Calculated properties

Calculations on the (001) surface of Sr3CuRhO6 (C2/c) (ending in O over SrCu, from the bulk band edges) with r²SCAN yield an electron affinity of 3.5 eV.
With r2SCAN+U, we obtain for the (10-1) surface of brannerite-type MnV2O6 (C2/m) (ending in O over O and VO, from the bulk band edges) an electron affinity of 5.1 eV.
Calculations on orthorhombic MgGaF5(010) surface (C222_1) (top layer 2 F, then Mg, from the bulk band edges) with r²SCAN yield an electron affinity of 1.5 eV.
With r²SCAN, we obtain for triclinic Cs2Li2GeO4(101) surface (P-1) (top layer Li, then 2 Cs, from the bulk band edges) an electron affinity of -0.7 eV.
Calculations on tetragonal strontium bismuth tantalate(101) surface (I4/mmm) (top layer a half-occupied layer of O, then Bi, from the bulk band edges) with r²SCAN yield an electron affinity of 3.5 eV. Experiment gives SrBi2Ta2O9 (Cmc21) an electron affinity of 3.4 eV (film, XPS).
Calculations on the (111) surface of Ni4TiGeO8 (F-43m) (ending in half a plane of Ni over 4 O and Ge, from the bulk band edges) with HSE06 yield an electron affinity of 1.3 eV.
Calculations on tetragonal ordered In0.5Al0.5P(110) surface (I-42d) (top layer P, then InAl, from the bulk band edges) with r²SCAN yield an electron affinity of 3.7 eV.
With r2SCAN+U, we obtain for the (110) surface of rock-salt MnO (Fm-3m) (ending in MnO over MnO, from the bulk band edges) an electron affinity of 2.4 eV.
Calculations on betaII-lithium manganese silicate(120) surface (top layer Li, then MnO, O and LiO, from the bulk band edges) with HSE06 yield an electron affinity of 0.7 eV.
Calculations on monoclinic La4Cu3MoO12(100) surface (P2_1/m) (top layer O, then Cu, MoO4 and 2 O, from the bulk band edges) with r²SCAN yield an electron affinity of 5.3 eV.
With r2SCAN+rVV10, we obtain for the (001) surface of C7H12Li2O11S (P-1) (ending in 2 H over half a plane of H and 2 O, from the bulk band edges) an electron affinity of 2.1 eV.
With r2SCAN+rVV10, we obtain for cubic ordered Mg0.125Cd0.875Te(110) surface (F-43m) (top layer Cd4Te4, then MgCd3Te4, from the bulk band edges) an electron affinity of 4.3 eV.
Calculations on trigonal GeAs4Te7(0001) surface (P-3m1) (top layer Te, then As, Te and Ge, from the bulk band edges) with r2SCAN+rVV10 yield an electron affinity of 4.3 eV.
Calculations on 4H-silicon carbide(10-10) surface (P6_3mc) (top layer SiC, then Si2C2, from the bulk band edges) with HSE06 yield an electron affinity of 3.0 eV. In the lab, SiC (4H, P63mc) shows an electron affinity of 3.2 eV.
With HSE06, we obtain for beta-tungsten trioxide(110) surface (Pbcn) (top layer WO0.5 (out of WO), then 0.5 O (out of WO) and 2 O, from the bulk band edges) an electron affinity of 6.5 eV. As measured, WO3 (P21/c) has an electron affinity of 6.4 eV.
Calculations on orthorhombic selenium dioxide(001) surface (P2_12_12_1) (top layer O, then Se, from the bulk band edges) with r2SCAN+rVV10 yield an electron affinity of 4.8 eV.
With r²SCAN, we obtain for monoclinic BaMo2TeO9(001) surface (P2_1) (top layer Ba, then O, from the bulk band edges) an electron affinity of 2.7 eV.
Calculations on cubic Ba2ZnTeO6(100) surface (Fm-3m) (top layer O, then 2 Ba, from the bulk band edges) with r²SCAN yield an electron affinity of 2.4 eV.
Calculations on monoclinic SrAgVO4(101) surface (P2_1/m) (top layer O, then 3 O, from the bulk band edges) with r²SCAN yield an electron affinity of 3.3 eV.
Calculations on rhombohedral Ba3MgPtO6(10-11) surface (R-3c) (top layer Ba, then O, from the bulk band edges) with HSE06 yield an electron affinity of 0.1 eV.
Calculations on orthorhombic Ba3Ga2N4(111) surface (Pnna) (top layer Ba, then Ga and N, from the bulk band edges) with HSE06 yield an electron affinity of -0.1 eV.
Calculations on triclinic Mn3Nb(PO4)4(01-1) surface (P1) (top layer a half-occupied layer of O, then Mn, from the bulk band edges) with r2SCAN+U yield an electron affinity of 4.3 eV.
With HSE06, we obtain for rhombohedral potassium tetrabromogallate(11-20) surface (R3c) (top layer a half-occupied layer of Br, then a half-occupied layer of Br and K, from the bulk band edges) an electron affinity of 3.0 eV.
Calculations on monoclinic Cu2GaAlSe2S2(110) surface (C2) (top layer Se, then Al, from the bulk band edges) with HSE06 yield an electron affinity of 3.7 eV.
With r2SCAN+rVV10, we obtain for monoclinic BaLaBi2S6(001) surface (P2_1/c) (top layer Bi (out of BiS), then S, S (out of BiS), Ba, S, LaS, S, Bi, S, S, Bi, S, LaS, S, Ba and BiS, from the bulk band edges) an electron affinity of 3.1 eV.
With HSE06, we obtain for rhombohedral MgZnTeSe(10-14) surface (R3m) (top layer Zn, then TeSe, from the bulk band edges) an electron affinity of 3.0 eV.
Calculations on tetragonal CrMoO4F(100) surface (P4/nmm) (top layer O, then CrMoO2F, from the bulk band edges) with HSE06 yield an electron affinity of 4.6 eV.
Calculations on orthorhombic BaZn2Si2O7(111) surface (Cmcm) (top layer Ba, then 2 O, from the bulk band edges) with HSE06 yield an electron affinity of 1.3 eV.
With HSE06, we obtain for tetragonal barium molybdate(100) surface (I4_1/amd) (top layer O, then BaMoO2, from the bulk band edges) an electron affinity of 3.0 eV.
Calculations on monoclinic YCu2O4(110) surface (C2/c) (top layer a half-occupied layer of Cu, then YO, from the bulk band edges) with r²SCAN yield an electron affinity of 5.0 eV.
Calculations on triclinic C20H28N8Na2NiO6(001) surface (P-1) (top layer N (out of CN), then a half-occupied layer of H, C (out of CN), a half-occupied layer of H, C, N (out of CN), a half-occupied layer of H, H, C, N, C (out of CN) and H, from the bulk band edges) with r2SCAN+rVV10 yield an electron affinity of 2.1 eV.
With r²SCAN, we obtain for orthorhombic Ba2Al6O11(010) surface (Pnnm) (top layer 2 Al, then O, from the bulk band edges) an electron affinity of 1.8 eV.